{"formula": "monoclinic ZrO2", "sg": "P21/c", "case": "interstitial Fe, in the lowest form on its migration path", "xc": "r²SCAN", "remark": "not checked against measurements", "Ω_rel at q = 0 [Å^3]": 7.5}
{"formula": "alpha-quartz SiO2", "sg": "No. 154", "case": "(C_O–Sn_Si) defect complex, lowest-energy configuration for each charge state", "xc": "r²SCAN", "remark": "not checked against measurements", "relaxation volume (charge state -1, electron reservoir at the VBM) [Å^3]": 24.8, "relaxation volume ΔV_rel of the -1 charge state, Fermi energy at the conduction band edge [Å^3]": 9.9}
{"formula": "β-Ga2O3", "sg": "C2/m", "case": "Ca on Ga's site next to Zr on Ga's site, in its lowest form at each charge", "xc": "r²SCAN", "remark": "not checked against measurements", "Ω_rel at q = 0 [Å^3]": 21.0, "rate of change of formation energy with (001) in-plane biaxial tensile strain at charge 0 [meV/%]": -345, "slope of defect formation energy vs. axial tensile strain, uniaxial stress in the [100] direction, q = 0 [meV/%]": -74}
{"formula": "AlAs", "case": "Se_As center, lowest-energy configuration for each charge state", "xc": "r²SCAN", "remark": "not checked against measurements", "relaxation volume (charge state +1, electron reservoir at the VBM) [Å^3]": 1.0, "relaxation volume ΔV_rel of the +1 charge state, Fermi energy at the conduction band edge [Å^3]": -2.1, "rate of change of the formation energy with equibiaxial tensile strain in (001), charge +1, Fermi level at the top of the valence band [meV/%]": -5, "dE_f/dε (uniaxial stress ∥ [110], tensile ε > 0, q = +1, EF = E_VBM) [meV/%]": -3}
{"formula": "Hf", "sg": "No. 194", "case": "F at a vacancy trap site, nearest neighbors of F: 3 Hf", "xc": "r²SCAN", "remark": "rough, from a coarse k-mesh", "relaxation volume ΔV_rel [Å^3]": -2.4}
{"formula": "cubic BAs", "sg": "No. 216", "case": "Co_i center, at the lowest point of the migration energy curve", "xc": "PBEsol", "remark": "not checked against measurements", "Ω_rel at q = 0 [Å^3]": 7.3}
{"formula": "zircon-type HfSiO4", "case": "(Y_Hf–Y_Hf) defect complex, lowest-energy configuration for each charge state", "xc": "DD-r2SCAN", "remark": "not checked against measurements", "Ω_rel at q = 0 [Å^3]": 18.9}
{"formula": "ZrSi2", "sg": "Cmcm", "case": "Ar migration by the interstitial mechanism, at rest Ar takes a site of Si and pushes that atom out, at the highest saddle for diffusion in three dimensions, Ar next to 3 Zr and 7 Si, host Si displaced off the lattice sites", "xc": "r²SCAN", "remark": "rough, from a coarse k-mesh", "relaxation volume ΔV_rel [Å^3]": 36.6}
{"formula": "θ-Al2O3", "sg": "C2/m", "case": "Ga on Al's site next to a vacancy of O, in its lowest form at each charge", "xc": "HSE06", "remark": "not checked against measurements", "Ω_rel at q = 0 [Å^3]": -0.1, "rate of change of formation energy with (001) in-plane biaxial tensile strain at charge 0 [meV/%]": 37, "slope of defect formation energy vs. axial tensile strain, uniaxial stress in the [100] direction, q = 0 [meV/%]": -38}
{"formula": "monoclinic HfO2", "sg": "P21/c", "case": "interstitial Fe, in its lowest form at each charge", "xc": "DD-r2SCAN", "remark": "not checked against measurements", "relaxation volume (charge state +2, electron reservoir at the VBM) [Å^3]": 6.1, "relaxation volume ΔV_rel of the +2 charge state, Fermi energy at the conduction band edge [Å^3]": 8.6}
{"formula": "Ta2AlC", "sg": "No. 194", "case": "nitrogen trapped by the aluminum vacancy, N coordinated by 3 Al and 2 Ta", "xc": "r²SCAN", "remark": "rough, from a coarse k-mesh", "relaxation volume ΔV_rel [Å^3]": 1.5}
{"formula": "hexagonal La2O3", "sg": "No. 164", "case": "B_i center, at the lowest point of the migration energy curve", "xc": "r²SCAN", "remark": "a rival form or path lies close; not checked against measurements", "relaxation volume (charge state -1, electron reservoir at the VBM) [Å^3]": 25.0, "relaxation volume ΔV_rel of the -1 charge state, Fermi energy at the conduction band edge [Å^3]": 24.7}